## α-cristobalite SiO<sub>2</sub>(101) at a single-silanol coverage of 4.9 groups/nm², etch step (*O)3SiF + PF5(g) → (*O)2SiF2 + *OPF4 (PF5 breaking the Si-O back bond), 1.63 nm² cell
r2SCAN+rVV10 results
change in outward dipole moment per cell from the initial surface to the adsorbed products: -0.14 e Å